{"compound": "Mn4FeGa", "space_group": "C2/m", "method": "r2SCAN", "modulus of rigidity (G) [GPa]": 72, "modulus of elasticity in tension [GPa]": 173}
{"compound": "Pr2PdBi4", "space_group": "P-4m2", "method": "r2SCAN+rVV10", "modulus of rigidity (G) [GPa]": 26, "modulus of elasticity in tension [GPa]": 70}
{"compound": "double perovskite Lu2NiMnO6", "method": "r2SCAN+U+rVV10", "modulus of rigidity (G) [GPa]": 98, "modulus of elasticity in tension [GPa]": 254}
{"compound": "La4Ge2Sb", "space_group": "I-42d", "method": "r2SCAN", "modulus of rigidity (G) [GPa]": 27, "modulus of elasticity in tension [GPa]": 69}